{"formula": "Al4TeSeS2", "sg": "P3m1", "case": "+2% [11-20] uniaxial strain", "xc": "LDA", "remark": "doubtful: the gap is so narrow that the bands may be inverted", "directionally averaged hole effective mass (harmonic mean) [mₑ]": 0.299}
{"formula": "TaNb2VO10", "sg": "Pm", "xc": "GLLB-SC", "directionally averaged hole effective mass (harmonic mean) [mₑ]": 2.816}
{"formula": "InGaSe2", "case": "2D form, strained +3% along both in-plane axes", "xc": "PBE+D3(BJ)", "E_vac − E_CBM [eV]": 4.28}
{"formula": "SnCdTeSe", "sg": "C2", "xc": "PET-OMAD-S (machine-learned potential)", "VRH shear modulus G [GPa]": 15.87, "Young's modulus (Voigt–Reuss–Hill average) [GPa]": 42.48}
{"formula": "B6N5P", "sg": "P-6m2", "xc": "rev-vdW-DF2", "mean atomic volume [Å³ per atom]": 10.2}
{"formula": "Zr3Ti2O10", "sg": "I4/mmm", "case": "under 1.5 GPa", "xc": "r2SCAN", "calculated lowest direct band-gap energy E_dir [eV]": 1.863}
{"formula": "TiMo3N4", "sg": "P2/m", "case": "under biaxial strain of +1.6% in the (001) plane", "xc": "PBEsol", "D(E) averaged from about 0.2 eV below to about 0.2 eV above EF [states/eV per atom]": 0.426, "strain-induced change in total energy [meV per atom]": 10.25, "direction-averaged in-plane stress σip (positive for tension) [GPa]": 10.67}
{"formula": "Zr2WMoS8", "sg": "P3m1", "case": "under 1 GPa", "xc": "PBE+D3(BJ)", "volume change [%]": -2.120}
{"formula": "ScCuS2", "sg": "P3m1", "case": "[0001] axis strained by -2.4%, remaining dimensions unchanged", "xc": "PBEsol", "static relative permittivity": 19.2}
{"formula": "HfZrN2Br2", "case": "sheet, +6% uniaxial strain in its plane, at right angles to a shortest lattice vector, other dimensions held", "xc": "LDA", "calculated energy gap [eV]": 1.74}
{"formula": "SnSi3Ge4", "sg": "P-4m2", "case": "+1.6% [001] uniaxial strain", "xc": "r2SCAN", "softest optical mode frequency at q = 0 (negative if unstable) [cm⁻¹]": 62.75}
{"formula": "AgCu2Sn", "sg": "R3m", "case": "under 4 GPa", "xc": "r2SCAN", "D(E) averaged from about 0.2 eV below to about 0.2 eV above EF [states/eV per atom]": 0.205}
{"formula": "HfTiZr2O8", "sg": "I-42m", "xc": "r2SCAN", "calculated lowest direct band-gap energy E_dir [eV]": 4.039}
{"formula": "La4Pb3", "sg": "I-43d", "xc": "vdW-DF-cx", "D(E) averaged from about 0.4 eV below to about 0.4 eV above EF [states/eV per atom]": 0.695}
{"formula": "GaAl3O6", "sg": "R-3", "case": "+2% uniaxial strain along [11-20], other dimensions held", "xc": "PBE", "strain-induced change in total energy [meV per atom]": 4.349, "uniaxial normal stress (compression negative) [GPa]": 8.004}
{"formula": "MnGeO3 (manganese metagermanate)", "sg": "R3c", "case": "under 2.5 GPa", "xc": "r2SCAN", "remark": "not the ground state", "cell length a [angstrom]": 5.126, "cell length c [angstrom]": 12.90, "density ρ [g/cm^3]": 5.956, "average nearest-neighbor distance [angstrom]": 1.914, "shortest center-to-vertex distance in the Ge coordination polyhedron [angstrom]": 1.874, "distance from germanium to the furthest atom in its first coordination sphere [angstrom]": 1.940, "observed": "MnGeO3 (orthopyroxene (enstatite type), Pbca) at ambient pressure: density = 4.777 g/cm³ (X-ray lattice constants)"}